{"formula": "tetragonal SrIr₂Ge₂", "sg": "I4/mmm, #139", "case": "Ru substituting for Ir (Ru_Ir), 1/10 substitution", "xc": "r²SCAN", "density of states within about 0.4 eV of the Fermi energy [states/eV per atom]": 0.270}
{"formula": "TiMoSe3Te", "sg": "P3m1", "case": "S substituting for Se (site 2 of 3), 1 in 12", "xc": "r²SCAN+rVV10", "a-axis lattice constant [Å]": 3.446, "lattice constant c [Å]": 13.08, "mean distance between the dopant and its 3 nearest neighbours [Å]": 2.421, "relative change in mean atomic volume [%]": -0.766}
{"formula": "triclinic Ge₆SSeTe₄", "sg": "P1, #1", "case": "neutral missing Ge atom (v_Ge) (next to 1 S and 5 Te), 24 atoms per supercell, pure elements as reference", "xc": "SCAN+rVV10", "remark": "doubtful: it includes the strain energy of another functional's geometry", "defect formation energy [eV]": 0.70}
{"formula": "hexagonal YHf₃N₄", "sg": "P6₃/mmc, #194", "xc": "r²SCAN", "density of states within about 0.4 eV of the Fermi energy [states/eV per atom]": 0.275}
{"formula": "rhombohedral ZnS₂C₂O₆F₆", "sg": "R-3, #148", "xc": "HSE06+D3", "calculated band gap Eg [eV]": 8.16}
{"formula": "O3-NaCoO₂", "xc": "LDA+U", "calculated band gap Eg [eV]": 1.95}
{"formula": "B2 VRu", "case": "Nb substituting for vanadium (Nb_V), 1/16 substitution", "xc": "GGA-PBEsol", "density of states within about 0.4 eV of the Fermi energy [states/eV per atom]": 1.554}
{"formula": "orthorhombic CaCdCu₄O₆", "sg": "Pmm2, #25", "xc": "r²SCAN", "density of states within about 0.4 eV of the Fermi energy [states/eV per atom]": 0.286, "energy relative to the composition-weighted average of CaCu₂O₃ and CdCu₂O₃ in their Pmmn forms [meV per atom]": 1.381}
{"formula": "trigonal BaTiP₂O₈", "sg": "P-3, #147", "xc": "SevenNet-l3i5 (machine-learned potential)", "incompressibility [GPa]": 41}
{"formula": "CaF2-type UN₂", "case": "(111)-oriented surface, 9.0 Å thin film", "xc": "rSCAN", "calculated Eg (direct) [eV]": 1.139}
{"formula": "tetragonal Nb₂Cr", "sg": "I4/mmm, #139", "case": "neutral B in an interstitial position (Bᵢ), simulation box of 27 atoms", "xc": "HSE", "density of states within about 0.4 eV of the Fermi energy [states/eV per atom]": 0.708}
{"formula": "orthorhombic SiAs₂", "case": "Ga substituting for Si (Ga_Si) (site 1 of 2), 1/16 substitution", "xc": "r²SCAN+D3(BJ)", "energy of substitution [eV]": 0.33}
{"formula": "tetragonal Hf₅SnSb₂", "sg": "I4/mcm, #140", "xc": "GGA-PBEsol", "remark": "without LO-TO splitting", "highest phonon wavenumber at q = 0 (without LO–TO splitting) [1/cm]": 253}
{"formula": "monoclinic Mg₂PdAu₃Zn₁₀", "sg": "Cm, #8", "xc": "HSE", "formation energy per atom [eV per atom]": -0.26}
{"formula": "trigonal Pt₄CuAg₃Bi₈", "sg": "P-3m1, #164", "xc": "r²SCAN", "mass density [g/cm3]": 12.27, "mean nearest-neighbour distance [Å]": 2.813, "a-axis lattice constant [Å]": 8.891, "lattice constant c [Å]": 5.611, "average distance from Ag to its 8 nearest neighbors [Å]": 2.968, "average distance from Cu to its 8 nearest neighbors [Å]": 2.916}
{"formula": "rhombohedral GeSb₂Te₄", "sg": "R3m, #160", "case": "Pt substituting for Ge (Pt_Ge), 1/4 substitution", "xc": "rVV10", "remark": "doubtful: the moment doesn't fit the electron count, so bands are partly filled on this k-mesh", "total magnetic moment per cell [Bohr magnetons]": 0.546, "maximum local spin moment [Bohr magnetons]": 0.117}
{"formula": "monoclinic LuWN₃", "sg": "C2/c, #15", "xc": "r²SCAN", "reciprocal of the direction-averaged inverse hole effective mass [m0]": 0.897}
{"formula": "orthorhombic TiMnSb", "sg": "Pnma, #62", "case": "(100)-oriented surface, 13.4 Å thin film", "xc": "r²SCAN+rVV10", "remark": "doubtful", "work function φ [eV]": 3.79}
{"formula": "tetragonal ordered Sr₀.₅Ca₀.₅Te₂", "sg": "P4/nbm, #125", "case": "(100)-oriented surface, 13.7 Å thin film", "xc": "HSE", "mean nearest-neighbour distance [Å]": 2.954, "vertical distance between the film's topmost and bottommost nuclei [Å]": 12.57, "minimum interatomic distance [Å]": 2.766}
{"formula": "SrAg2SiTe4", "sg": "I222", "case": "Sb substituting for Si, 1 in 4", "xc": "PET-OMAD-S+D3(BJ) (machine-learned potential)", "energy of substitution [eV]": 1.00}
{"formula": "monoclinic PtPdIn", "sg": "C2/m, #12", "case": "neutral antisite Pt on the Pd sublattice (Pt_Pd), 36 atoms per supercell, pure elements as reference", "xc": "mBEEF", "remark": "doubtful: it includes the strain energy of another functional's geometry", "defect formation energy [eV]": 0.23}
{"formula": "SrYCuS3", "sg": "Cmcm", "case": "Sc substituting for Y, 1 in 6", "xc": "HSE", "remark": "doubtful: it includes the strain energy of another functional's geometry", "energy of substitution [eV]": 0.56}
{"formula": "monoclinic ordered NaTa₀.₂₅Nb₀.₇₅Se₁.₅Te₀.₅", "sg": "Cm, #8", "xc": "GGA-PBEsol", "remark": "doubtful", "average electron effective mass [m0]": 0.51}
{"formula": "Bi5SbS4Te5", "sg": "P3m1", "xc": "r²SCAN+D3(BJ)-ATM", "formation energy per atom [eV per atom]": -0.31}